Calculated properties

Formula	Symmetry	Case	Method	Remark	Result	lab value
W2GeSi3	P4/nmm	-	WC	-	mean density of states in a window of roughly ±0.4 eV centred on EF 0.162 states/eV per atom	-
SnInPt10	C2/m, no. 12	-	HSE06 hybrid DFT	-	mean density of states in a window of roughly ±0.4 eV centred on EF 0.612 states/eV per atom; maximum phonon frequency at Γ (simulation cell) 189.9 cm-1; formation energy referenced to the C2/m phases of Pt5In and Pt5Sn -2.854 meV atom⁻¹	-
CuPdSrGe2	I-4m2, no. 119	-	DFT (PBEsol)	-	electrical resistivity at 300 K 24.0 uOhm cm	-
CoGe2	Cmce, no. 64	-	OFR2	-	mean density of states in a window of roughly ±0.4 eV centred on EF 0.432 states/eV per atom	-
Al4PdSi	P4/mmm, no. 123	-	HSE06 hybrid DFT	-	formation energy per atom -0.36 eV per atom	-
Cd6S5Se	P3m1, no. 156	-	mBJ	-	average electron effective mass 0.23 m_e	-
CH3Cl	Cmc21, no. 36	at 6 GPa	optB88-vdW	-	lowest q = 0 optical phonon frequency ν_opt (minus sign if imaginary) 134.9 cm-1	-
VNbCl6	I4/mmm, no. 139	-	HSE06 hybrid DFT	not the ground state; doubtful	calculated band gap 1.32 eV	-
B2 InY	-	-	r2SCAN meta-GGA	-	EPC constant λ 0.272; electronic mean free path at T = 300 K 8.473 nm	-
CuAg	I41/amd, no. 141	-	r2SCAN meta-GGA	-	volume per atom 14.4 Å^3/atom	-
TaSrP2O8	C2/m, no. 12	+1% biaxial strain in the (001) plane	DFT (PBEsol)	-	maximum first-shell bond length around phosphorus 1.568 angstrom; strain perpendicular to the (001) plane -1.134 %	-
Zn3Cd2S2Se3	Imm2, no. 44	-2.25% uniaxial strain along [010]	DFT (PBEsol)	-	volume per atom 23.0 Å^3/atom	-
WC-type TaC	P-6m2, no. 187	+2.25% shear strain between [11-20] and [1-100]	DFT (PBEsol)	without LO-TO splitting	ω_max(Γ) 523 cm-1	-
Pt3Fe3Sb2As	P-6, no. 174	on the lattice of Fe3Ni3Sb2As	r2SCAN meta-GGA	-	lowest q = 0 optical phonon frequency ν_opt (minus sign if imaginary) -65.80 cm-1	-
Li2GeO3	P212121, no. 19	-	r2SCAN+D3(BJ)	-	calculated band gap 4.23 eV	Li2GeO3 (phase not stated): optical gap = 6.0 eV (approximate value, photoluminescence)
Sn3SrO4	P-62c, no. 190	-	DD-r2SCANH+SOC	-	calculated band gap 2.93 eV	-
Mg2SrTeO6	R-3, no. 148	-	DD-RSH-CAM	-	calculated lowest direct band-gap energy E_dir 7.293 eV	-
AgMgNaF6	P312, no. 149	on the lattice of NaMgCuF6	SevenNet-l3i5 (machine-learned potential)	without LO-TO splitting	ω_max(Γ) 472 cm-1	-
Ru2LaBGe2	P4/mmm, no. 123	-	PET-OMAD-S (machine-learned potential)	-	volume per atom 16.1 Å^3/atom	-
Ba2CuO2F	R-3m	-	r2SCAN meta-GGA	-	bulk elastic modulus 49 GPa	-
ZnTaMg	P4/nmm, no. 129	-	DFT (PBEsol)	-	ħω_p (directional average) 4.509 eV; Drude plasma frequency for light polarized in the basal plane 5.133 eV; ħω_p,c 2.883 eV; mean ρ0 × λ over crystal directions 15.44 10⁻¹⁶ Ω m²; product of resistivity and electron mean free path in the ab plane 11.86 10⁻¹⁶ Ω m²; (ρλ)_c 38.92 10⁻¹⁶ Ω m²	-
CdPb4S4Se	R3m, no. 160	-	DD-RSH-CAM+SOC	-	calculated band gap 0.46 eV	-
CIN	R3m	at 3 GPa	vdW-DF2	-	volume per atom 22.7 Å^3/atom	-
LiHTe	P21/m, no. 11	-	r2SCAN meta-GGA	doubtful: it relaxed to a cell whose proportions differ from the given one's by over 8%; without LO-TO splitting	ω_max(Γ) 2116 cm-1	-